Computed values

Task: estimate the r2SCAN meta-GGA result for the recoil ejection of SiF3 from the surface of Si(110), with one H on each top Si atom, then modified (added HF: 3.2 per nm²) (kick along the outward normal to the group SiF3 as a whole, which has 1 Si-Si bond to the surface and whose Si lies 0.97 Å below the highest atom, 1.25 nm² cell at 0 K) (remark: Bader's method divides the host's own bonds unreliably).
Answer: q_Bader of the kicked Si (before the kick) 2.14 e and pre-recoil average Bader net charge of the silicon atoms bonded to it 0.81 e